First-principles data

| Crystal | System | Theory | Remark | ⁷¹Ga NMR quadrupolar coupling parameter C_Q [MHz] | Electric-field-gradient (EFG) asymmetry η |
|---|---|---|---|---|---|
| a-InGaZnO4 (low density, 5.24 g/cc) | Ga atom (neighbours O at 1.83, 1.86 and 1.96 Å; H at 1.55 Å; nearest metal Ga at 3.06 Å; 1.55 Å from the defect) at an O vacancy holding one H (charge -1; as H on metal; the missing O was bonded to 2 Ga and 1 Zn; nearest metals Ga at 2.0 Å, Ga at 2.2 Å, In at 2.6 Å, Zn at 2.6 Å and Ga at 3.3 Å) | LAK on r²SCAN geometries | such values missed their lab check; a learned potential made the glass; it may ionize in a larger cell; metals trap two of the electrons, and in HSE06 such forms are almost never as stable as charge +1 | -25.6 | 0.75 |